DFT results

Q: What does r²SCAN give for a gallium-on-silicon substitution (6-fold site) in hexagonal Ba1 O9 Si4 (space group P-6c2, #188) (sublattice concentration 1/8)?
A: The R(589 nm) is 4.254 %, the refractive index at 589 nm is 1.515, the k (589 nm) is 0.066, the refractive index at 193 nm is 1.865 and the k (193 nm) is 0.029.

Task: estimate the G0W0+BSE result for rhombohedral O8 Sr3 Ta2 (space group R-3m, #166).
Answer: R(589 nm) 9.504 % and refractive index at 589 nm 1.891

Q: What does AM05 give for trigonal Si1 W2 (space group P-31m, #162)?
A: The R(589 nm) is 52.66 %, the refractive index at 589 nm is 4.716, the k (589 nm) is 2.679, the refractive index at 193 nm is 1.420 and the k (193 nm) is 2.615.

Task: estimate the rev-vdW-DF2 result for triclinic As2 S3 Sb4 Se6 (space group P-1, #2).
Answer: R(589 nm) 58.79 %, refractive index at 589 nm 5.447, k (589 nm) 3.363, refractive index at 193 nm 0.958 and k (193 nm) 1.466

Task: estimate the r²SCAN result for rhombohedral Hf3 Ta3 V1 Zr2 (space group R3, #146).
Answer: R(589 nm) 54.45 %, refractive index at 589 nm 2.483, k (589 nm) 3.110, refractive index at 193 nm 1.307 and k (193 nm) 2.510

Task: estimate the PBEsol result for orthorhombic Cu2 O3 Sr1 (space group Pmmn, #59).
Answer: R(589 nm) 20.26 %, refractive index at 589 nm 1.500, k (589 nm) 1.129, refractive index at 193 nm 1.475 and k (193 nm) 0.923

Q: What does M11 give for triclinic K2 Li2 S4 Ti1 (space group P1, #1)?
A: The R(589 nm) is 7.151 %, the refractive index at 589 nm is 1.730, the k (589 nm) is 0.000, the refractive index at 193 nm is 2.101 and the k (193 nm) is 0.112.

Task: estimate the PBEsol result for monoclinic Ag2 Co2 O6 Te1 (space group C2/m, #12).
Answer: R(589 nm) 15.46 %, refractive index at 589 nm 2.205, k (589 nm) 0.402, refractive index at 193 nm 1.536 and k (193 nm) 1.297